Computed values

Crystal & Space group & System & Theory & Remark & Result & measured \\
\hline
bcc sodium & - & +1% biaxial strain in the (110) plane & r2SCAN & - & room-temperature resistivity 3.1 uOhm cm & unstrained Na (bcc, Im-3m): resistivity 4.2 μΩ cm (273 K) \\
alpha-germanium monotelluride & - & - & PBEsol & - & computed band gap 0.34 eV & optical gap 0.5 eV \\
cadmium mercury selenide (Cd₂HgSe₃) & I4̄m2 & - & PBEsol & - & ρ 6.431 g/cm³; avg. NN distance rNN 2.642 angstrom; a-axis lattice constant 4.327 angstrom; c 18.27 angstrom; ⟨d⟩ from the Hg site to its 4 NNs 2.658 angstrom & - \\
wurtzite zinc(II) oxide & P6₃mc & +3.6% biaxial strain in the (0001) plane, other dimensions held & PBEsol & - & conduction-band effective mass 0.12 m_e & unstrained ZnO (wurtzite, P63mc): electron mass 0.24 m_e \\
Ta2Si & I4/mcm & +2% biaxial strain in the (110) plane & PBEsol & - & density of states within about 0.2 eV of the Fermi energy 0.559 states/eV per atom; orientationally averaged unscreened plasma frequency 3.422 eV; ⟨ρλ⟩ (orientational average) 16.90 10⁻¹⁶ Ω m²; E(ε) − E(0) 16.16 meV per atom; mean biaxial stress (tension positive) 7.879 GPa & - \\
YScIn2N4 & P4mm & - & PBEsol & doubtful & ⟨ε∞⟩ 10.31; zero-frequency electronic refractive index (directional average) 3.211 & - \\
hexagonal lithium phosphide & P6₃/mmc & - & PBE & - & conduction-band effective mass 0.29 m_e & - \\
indium aluminum phosphide (InAl₂P₃) & I4̄m2 & - & PBEsol & without LO-TO splitting & highest-frequency Γ mode without LO–TO splitting 428 cm-1 & - \\